Simulation summary

α-cristobalite SiO<sub>2</sub>(101) slab terminated by 4.9 single Si–OH groups per nm² of surface, etch step (*O)3SiCl + HF(g) → (*O)3SiF + HCl(g) (HF replacing Cl), 1.63 nm² cell
functional: r2SCAN+rVV10
remark: charges from the smooth valence density
Bader charge of the reacting Si atom at the transition state: 3.19 e
Bader charge of the reacting Cl atom at the transition state: -0.67 e
Bader charge of the reacting F atom at the transition state: -0.80 e
Bader charge of the reacting H atom at the transition state: 0.67 e